formula  symmetry  case  functional  lattice parameter a [angstrom]  c-axis lattice parameter [angstrom]  mean dopant-site bond length (CN = 12) [angstrom]  relative change in mean atomic volume [%]
WCrCo<sub>2</sub>  P4/mmm  substitutional tantalum on the tungsten site, 1 in 8  r2SCAN  3.608  3.614  2.579  0.518